First-principles data

Formula	Space group	System	Functional	Remark	Result	expt.
Cs1 Fe1 Mo2 O8	P-3	-	HSE06	not the ground state	calculated widest gap near the Fermi level 3.765 eV; calculated gap between filled and empty levels 3.765 eV; largest spin moment on one atom 4.207 μB	-
O4 Pt1 Sn1	I4$_1$md	substitutional sulfur impurity at the oxygen site (next to 1 Pt and 2 Sn), 1 out of 16	evGW0@r2SCAN	-	calculated widest gap near the Fermi level 2.227 eV; calculated gap between filled and empty levels 2.227 eV	-
Se8 Ti3 Zr1	-	neutral zirconium-on-titanium antisite in a sheet, supercell size: 36 atoms	HSE06	doubtful	calculated widest gap near the Fermi level 0.397 eV	-
Li2 Nb1 O3	C2/m	substitutional cadmium impurity at the lithium site (site 3 of 3), 1 out of 12	LDA	-	calculated widest gap near the Fermi level 2.035 eV; calculated gap between filled and empty levels 0.000 eV	-
Ge3 Mg4 O16 Sn3	P3m1	-	B3LYP	-	calculated widest gap near the Fermi level 4.472 eV; calculated gap between filled and empty levels 4.472 eV	-
Hf1 S1 Se3 Sn1	P3m1	neutral sulfur-on-selenium antisite (site 1 of 6), supercell size: 36 atoms	B1WC	-	calculated widest gap near the Fermi level 1.084 eV; calculated gap between filled and empty levels 1.084 eV	-
As3 Ga2 In1	Pmm2	neutral arsenic-on-indium antisite, supercell size: 24 atoms	HSE06	-	calculated widest gap near the Fermi level 0.243 eV; calculated gap between filled and empty levels 0.243 eV; net spin moment of the cell 0.000 μB; largest spin moment on one atom 0.000 μB	-
Na2Al2SSe3	C2	-	DD-r2SCANH	-	calculated widest gap near the Fermi level 4.911 eV; calculated gap between filled and empty levels 4.911 eV	-
ScBiFe2O6	Amm2	-	HSE06	not the ground state	calculated widest gap near the Fermi level 2.643 eV; calculated gap between filled and empty levels 2.643 eV; largest spin moment on one atom 3.958 μB	-
zircon-type LuVO$_4$	-	-	SOGGA11	-	calculated widest gap near the Fermi level 3.197 eV; calculated gap between filled and empty levels 3.197 eV	band gap 3.8 eV (single crystal)
AgBC4N4	P-43m	-	optB88-vdW	-	calculated widest gap near the Fermi level 4.213 eV; calculated gap between filled and empty levels 4.213 eV	-
Mo2 S5 Te1 W1	P3m1	neutral tungsten-on-sulfur antisite (site 1 of 5), supercell size: 63 atoms	HSE06	-	calculated widest gap near the Fermi level 0.660 eV; calculated gap between filled and empty levels 0.137 eV	-